Simulation summary

compound  space group  theory  D(E) averaged from about 0.2 eV below to about 0.2 eV above E<sub>F</sub> [states/eV per atom]  mean magnitude of the group velocity on the Fermi surface [10⁵ m/s]
tetragonal TiTaAl<sub>2</sub>  P4/mmm, no. 123  PBEsol  0.630  4.698